Simulation summary

AuGeSb (F-43m) / HSE12s / density of states N(E) averaged over approximately E_F ± 0.2 eV 0.194 states/eV per atom / Fermi-surface average of v_F 8.806 10⁵ m/s
RuPt2Ni2Ga5 (P4mm) / PET-OMat-S (machine-learned potential) / bulk elastic modulus 160 GPa
IrCo6Ni5 (Cmmm) / r2SCAN / V/N 11.0 Å³/atom
MnIr2 (Cmcm) / MS1 (remark: not the ground state; doubtful) / density of states N(E) averaged over approximately E_F ± 0.2 eV 0.946 states/eV per atom
PtPd3Ge4 (Pm) / SevenNet-l3i5 (machine-learned potential) / bulk elastic modulus 115 GPa
PtNi3O6 (R3) / MS1 (remark: not the ground state; doubtful: the gap is so narrow that the bands may be inverted) / CBM effective mass 0.74 m₀
SrLa4Mg (P4/mmm) / MACE-MPA-0 (machine-learned potential) / lowest Γ-point phonon frequency excluding acoustic modes (imaginary reported as negative) 40.04 cm-1
MgHg2ZnTe4 (P-4m2) / r2SCAN+rVV10+SOC / directionally averaged hole effective mass (harmonic mean) 0.110 m₀